Computed values

rev-vdW-DF2 run on CH3CH2OH* dissociation to CH2CH2OH* + H* on CH2CHCH2/Ru(0001) with 2.9 CH2CHCH2 species/nm², surface cell area 1.02 nm² (remark: this method missed its lab check on clean surfaces' barriers) finished: activation barrier from the adsorbed reactant = 0.84 eV, reverse activation barrier from the separately adsorbed products = 1.00 eV
optB88-vdW//rev-vdW-DF2 run on decomposition of surface-bound MoOCl4 to surface-bound MoCl4 and O on Mo(321) with 7.2 coadsorbed Cl atoms per nm², surface cell area 1.11 nm² (remark: the same calculation in rev-vdW-DF2 missed its lab check on clean surfaces' barriers; an adsorbed state may be short-lived; it may split as it lands; the layer rearranges into a higher form than its reference, and a lower one may exist; further bonds break past the saddle) finished: activation barrier from the adsorbed reactant = 0.07 eV
optB88-vdW//rev-vdW-DF2 run on CH2CCHC* → CHCCHC* + H* on Al/Cu-terminated θ-CuAl2(101) (remark: the same calculation in rev-vdW-DF2 missed its lab check; the surface itself rearranges) finished: activation barrier from the adsorbed reactant = 1.57 eV
rev-vdW-DF2 run on reaction Rh(acac)(CO)2* → Rh(CH3C(O)CHC(CH2)O)(CO)2* + H* on Rh(211) precovered with 11.2 H per nm², 1.78 nm² cell, acac: acetylacetonate (remark: this method missed its lab check on clean surfaces' barriers; the barrier may be too high, as the path starts above the reactants' lowest state) finished: activation barrier from the adsorbed reactant = 0.82 eV, energy of the transition state relative to the gas-phase reactant = -2.20 eV, energy of the transition state less that on the clean surface, both relative to the gas = 1.40 eV
rev-vdW-DF2 run on the reaction HiPr-amd* → iPr-amd* + H* on Al-terminated NiAl(100), HiPr-amd: N,N'-diisopropylacetamidine, iPr-amd: N,N'-diisopropylacetamidinate (remark: this method missed its lab check) finished: activation barrier from the adsorbed reactant = 1.03 eV, energy of the transition state relative to the gas-phase reactant = -1.73 eV
optB88-vdW//rev-vdW-DF2 run on reaction Ru(acac)2(CO)2* → Ru(acac)2(CO)* + CO* on Al-terminated RuAl(100) precovered with 11.2 H per nm², 1.61 nm² cell, acac: acetylacetonate (remark: the same calculation in rev-vdW-DF2 missed its lab check on clean surfaces' barriers) finished: activation barrier from the adsorbed reactant = 1.01 eV
optB88-vdW//rev-vdW-DF2 run on reaction CH* → C* + H* on Sc/Si-terminated ScSi(010) (axes c < a < b) (remark: the same calculation in rev-vdW-DF2 missed its lab check) finished: activation barrier from the adsorbed reactant = 1.21 eV
r2SCAN+rVV10//rev-vdW-DF2 run on dissociation of adsorbed SiH2I2 into adsorbed SiH2I and I on the Cl-covered, Si-terminated CoSi2(111) surface (9.0 Cl nm⁻²), surface cell area 1.12 nm² (remark: the same calculation in rev-vdW-DF2 missed its lab check on clean surfaces' barriers; the surface itself rearranges; may include a further rebuilding of the surface; only an estimate, as no saddle converged) finished: activation barrier from the adsorbed reactant = 2.96 eV, energy of the transition state relative to the gas-phase reactant = 2.56 eV, energy of the transition state less that on the clean surface, both relative to the gas = 2.85 eV